First-principles data

| crystal | system | functional | remark | integrated spin magnetization in the atom's Voronoi volume [electrons] |
|---|---|---|---|---|
| ferroelectric orthorhombic HfO2 | Zr–N complex (Zr_{Hf}–N_{O}), charge 0, spin 1/2, on the O site with 3 Hf at a mean 2.10 Å, about C1 symmetry, nucleus: Hf with 1 N at 2.10 Å and 6 O at 2.11 to 2.24 Å, 2.1 Å from the atom with the most spin | PBEsol on HSE06 geometries | the electron may be partly the host's own | -0.001 |